DFT results

Compound, Method, Energy change from the start [eV]
"Si: the Si(001) surface with 1 Hf, 1 N and 1 H added, and 1 Si removed, structure fcfe20", PBEsol, -1.43